Simulation summary

spinel HgCr₂O₄ was studied in HSE06 hybrid DFT, where its calculated direct band gap equals 3.12 eV and its calculated E_g (with SOC) equals 2.42 eV. Within HSE06 hybrid DFT, Bi₂MgTe₄ (R3̄m, no. 166) is found to have a calculated direct band gap of 1.01 eV and a calculated E_g (with SOC) of 0.12 eV. Within HSE06 hybrid DFT, Tl₂Cu₂SnTe₄ (Fmm2, no. 42) is found to have a calculated direct band gap of 0.94 eV. BaGe₂ (Pnma, no. 62) was studied in HSE06 hybrid DFT, where its calculated direct band gap equals 1.09 eV, its calculated E_g (with SOC) equals 0.98 eV, its mass density equals 5.12 g/cm3 and its E_hull (compound itself excluded from the hull) equals -53 meV per atom. As measured, it has a band gap of 1.0 eV (orthorhombic) and a density of 5.14 g/cm³ (orthorhombic BaSi2 type). Zn₂AlO₂N (Pca2₁, no. 29) was studied in HSE06 hybrid DFT, where its calculated direct band gap equals 3.07 eV. Ag₂BeSnS₄ (I4̄, no. 82) was studied in HSE06 hybrid DFT, where its calculated direct band gap equals 2.09 eV. Ge₂Se₃ (P2₁/c, no. 14) was studied in r2SCAN+rVV10, where its calculated direct band gap equals 1.39 eV. KSH (P2₁/m, no. 11) was studied in HSE06 hybrid DFT, where its calculated direct band gap equals 4.53 eV.